{"formula": "orthorhombic gallium tantalum vanadium selenide GaTa2V2Se8", "sg": "No. 44", "xc": "r²SCAN", "elastic constant (C44) [GPa]": 44.4, "elastic constant (C55) [GPa]": 45.8, "elastic constant (C66) [GPa]": 33.3}
{"formula": "monoclinic InNa4SbO6", "sg": "No. 5", "xc": "r²SCAN", "elastic constant (C46) [GPa]": -3.7}
{"formula": "orthorhombic tantalum nickel sulfide TaNiS5", "sg": "No. 63", "xc": "r2SCAN+rVV10", "elastic constant (C11) [GPa]": 173, "elastic constant (C12) [GPa]": 14.7, "elastic constant (C13) [GPa]": 36.0, "elastic constant (C22) [GPa]": 38.2, "elastic constant (C23) [GPa]": 19.1, "elastic constant (C33) [GPa]": 178}
{"formula": "monoclinic V6CS2", "sg": "No. 12", "xc": "r²SCAN", "elastic constant (C44) [GPa]": 116, "elastic constant (C55) [GPa]": 118, "elastic constant (C66) [GPa]": 131, "elastic constant (C15) [GPa]": 15.5, "elastic constant (C25) [GPa]": 3.0, "elastic constant (C35) [GPa]": -9.8}
{"formula": "cubic TaFeCoZn intermetallic", "sg": "No. 216", "xc": "r²SCAN", "elastic constant (C11) [GPa]": 251, "elastic constant (C12) [GPa]": 126, "elastic constant (C44) [GPa]": 124}
{"formula": "rhombohedral rubidium potassium beryllium phosphide Rb2K2BeP2", "sg": "No. 166", "xc": "r2SCAN+rVV10", "elastic constant (C11) [GPa]": 32.5, "elastic constant (C12) [GPa]": 12.2, "elastic constant (C13) [GPa]": 9.0, "elastic constant (C33) [GPa]": 46.2, "elastic constant (C44) [GPa]": 3.3, "elastic constant (C14) [GPa]": 1.4}
{"formula": "monoclinic Ba2Au6ZnSn intermetallic", "sg": "No. 12", "xc": "r²SCAN", "elastic constant (C44) [GPa]": 33.4, "elastic constant (C55) [GPa]": 19.2, "elastic constant (C66) [GPa]": 26.2, "elastic constant (C15) [GPa]": 3.7, "elastic constant (C25) [GPa]": -11.3, "elastic constant (C35) [GPa]": 4.6}
{"formula": "tetragonal C12H8CdN2O4S", "sg": "No. 113", "xc": "r2SCAN+rVV10", "elastic constant (C11) [GPa]": 44.4, "elastic constant (C12) [GPa]": 17.7, "elastic constant (C13) [GPa]": 26.1, "elastic constant (C33) [GPa]": 154, "elastic constant (C44) [GPa]": 3.6, "elastic constant (C66) [GPa]": 10.1}
{"formula": "orthorhombic SrAg7Al5 intermetallic", "sg": "No. 44", "xc": "r²SCAN", "elastic constant (C44) [GPa]": 33.4, "elastic constant (C55) [GPa]": 23.8, "elastic constant (C66) [GPa]": 21.9}
{"formula": "triclinic V4O5F7", "sg": "No. 1", "xc": "r2SCAN+U", "elastic constant (C11) [GPa]": 79.2, "elastic constant (C12) [GPa]": 16.9, "elastic constant (C13) [GPa]": -3.1, "elastic constant (C22) [GPa]": 129, "elastic constant (C23) [GPa]": 20.1, "elastic constant (C33) [GPa]": 66.8}
{"formula": "monoclinic hafnium zirconium carbide HfZrC", "sg": "No. 12", "xc": "r²SCAN", "elastic constant (C11) [GPa]": 226, "elastic constant (C12) [GPa]": 53.0, "elastic constant (C13) [GPa]": 78.5, "elastic constant (C22) [GPa]": 284, "elastic constant (C23) [GPa]": 77.4, "elastic constant (C33) [GPa]": 255}
{"formula": "orthorhombic calcium platinum silicide CaPt5Si2", "sg": "No. 71", "xc": "r²SCAN", "elastic constant (C11) [GPa]": 233, "elastic constant (C12) [GPa]": 124, "elastic constant (C13) [GPa]": 131, "elastic constant (C22) [GPa]": 362, "elastic constant (C23) [GPa]": 140, "elastic constant (C33) [GPa]": 229}
{"formula": "cubic MgPd2Au intermetallic", "sg": "No. 225", "xc": "r²SCAN", "elastic constant (C11) [GPa]": 138, "elastic constant (C12) [GPa]": 139, "elastic constant (C44) [GPa]": 71.9}
{"formula": "BiPdS", "sg": "P213", "xc": "r²SCAN", "elastic constant (C11) [GPa]": 145, "elastic constant (C12) [GPa]": 64.4, "elastic constant (C44) [GPa]": 28.5}
{"formula": "monoclinic palladium platinum boride Pd2Pt3B2", "sg": "No. 12", "xc": "r²SCAN", "elastic constant (C44) [GPa]": 39.8, "elastic constant (C55) [GPa]": 46.5, "elastic constant (C66) [GPa]": 37.4, "elastic constant (C15) [GPa]": -4.3, "elastic constant (C25) [GPa]": -2.6, "elastic constant (C35) [GPa]": -8.3}
{"formula": "monoclinic Y6Se5S", "sg": "No. 12", "xc": "r²SCAN", "elastic constant (C11) [GPa]": 134, "elastic constant (C12) [GPa]": 46.0, "elastic constant (C13) [GPa]": 61.6, "elastic constant (C22) [GPa]": 132, "elastic constant (C23) [GPa]": 61.8, "elastic constant (C33) [GPa]": 117}